{"formula": "monoclinic HfSn2S4Se2", "sg": "Cm", "case": "-1.2% biaxial strain in the (001) plane", "xc": "r²SCAN+D3(BJ)", "remark": "without LO-TO splitting", "highest zone-center phonon frequency [cm-1]": 337}
{"formula": "orthorhombic CaCdZn2S4", "sg": "Amm2", "case": "+0.75% uniaxial strain along [100]", "xc": "PET-MAD-S 1.6 (machine-learned potential)", "volume [Å³/atom]": 23.6}
{"formula": "orthorhombic Cu2CdSnSe2Te2", "sg": "Fmm2", "xc": "DFT-LDA", "formation energy [eV/atom]": -0.13}
{"formula": "rhombohedral Zr2SiN", "sg": "R-3m", "xc": "r²SCAN", "volume [Å³/atom]": 15.7}
{"formula": "Na2PbSnCl6", "sg": "R3", "case": "-2% uniaxial strain along [0001]", "xc": "GGA-PBEsol", "volume [Å³/atom]": 27.8}
{"formula": "tetragonal Pb5Sb2OTe", "sg": "P4/mmm", "xc": "SevenNet-0 (machine-learned potential)", "remark": "without LO-TO splitting", "highest zone-center phonon frequency [cm-1]": 125}
{"formula": "orthorhombic Ti6Nb2VZn3", "sg": "Cmmm", "case": "+2.4% biaxial strain in the (001) plane, other dimensions held", "xc": "PET-OMat-S (machine-learned potential)", "energy relative to the unstrained cell [meV/atom]": 13.36, "mean in-plane stress, positive in tension [GPa]": 5.154}
{"formula": "tetragonal Al4C2SSe", "sg": "I-4", "xc": "GGA-PBEsol", "long-wavelength refractive index (mean over directions)": 2.662}
{"formula": "orthorhombic SiSeS", "sg": "I212121", "xc": "PET-OMAD-S (machine-learned potential)", "formation energy [eV/atom]": -0.53}
{"formula": "ScIn2N3", "sg": "P3m1", "case": "+2% biaxial strain in the (0001) plane", "xc": "DD-RSH-CAM", "calculated band gap [eV]": 1.43}
{"formula": "orthorhombic CdMg2Se3", "sg": "Immm", "xc": "vdW-DF2", "formation energy [eV/atom]": -1.07}
{"formula": "half-Heusler NbRuSb", "case": "-3.6% biaxial strain in the (001) plane", "xc": "GGA-PBEsol", "calculated band gap [eV]": 0.19}
{"formula": "hexagonal Ag2Cu3In", "sg": "P-62m", "xc": "GGA-PBEsol", "elastic constant C33 [GPa]": 210.3, "elastic constant C44 [GPa]": 37.95, "Drude plasma energy (mean over directions) [eV]": 7.714, "Drude plasma energy (in the basal plane) [eV]": 7.101, "Drude plasma energy (along c) [eV]": 8.812, "resistivity times mean free path, ρλ (mean over directions) [10⁻¹⁶ Ω m²]": 9.373}
{"formula": "monoclinic SnGe6C", "sg": "Pm", "xc": "r²SCAN+SOC", "formation energy [eV/atom]": 0.34}
{"formula": "tetragonal InGa3P2Bi2", "sg": "P-4m2", "xc": "PET-OMAD-S (machine-learned potential)", "elastic constant C44 [GPa]": 21.41, "Poisson's ratio (Hill average)": 0.356, "longitudinal speed of sound in a polycrystal [km/s]": 3.477, "transverse speed of sound in a polycrystal [km/s]": 1.645, "elastic Debye temperature [K]": 184.7}
{"formula": "double perovskite NaLa2TaO6", "case": "-1.6% biaxial strain in the (010) plane", "xc": "GGA-PBEsol", "lowest optical phonon at the zone centre (negative if imaginary) [cm⁻¹]": 62.16, "mean electronic relative permittivity": 4.590, "long-wavelength refractive index (mean over directions)": 2.143}
{"formula": "hexagonal AgAuAl2O4", "sg": "P-6m2", "xc": "GGA-PBEsol", "mean electron effective mass [m_e]": 0.54}
{"formula": "ThCr2Si2-type SrCo2Si2", "xc": "GGA-PBEsol", "density of states within about 0.2 eV of the Fermi level [states/eV per atom]": 0.445}
{"formula": "Ba2AsPS6", "sg": "R3", "case": "on the lattice of Ca2AsPS6", "xc": "DD-PBE0", "calculated band gap [eV]": 2.29}
{"formula": "monoclinic PtNiSe4", "sg": "C2/m", "case": "on the lattice of PtNiS4", "xc": "rVV10", "remark": "without LO-TO splitting", "highest zone-center phonon frequency [cm-1]": 276}
{"formula": "tetragonal B2AsN", "sg": "P-4m2", "case": "+1.5% biaxial strain in the (001) plane", "xc": "GGA-PBEsol", "remark": "without LO-TO splitting", "highest zone-center phonon frequency [cm-1]": 824}
{"formula": "rhombohedral NaSbS2", "sg": "R3m", "xc": "PET-OMAD-S (machine-learned potential)", "bulk modulus [GPa]": 43}
{"formula": "wurtzite BeS", "sg": "P63mc", "case": "+1.5% biaxial strain in the (11-20) plane", "xc": "r²SCAN", "strain normal to the (11-20) plane [%]": -0.661}
{"formula": "cubic Ba2GaNbO6", "sg": "Fm-3m", "case": "+3% biaxial strain in the (111) plane, other dimensions held", "xc": "HSE", "calculated band gap [eV]": 4.56}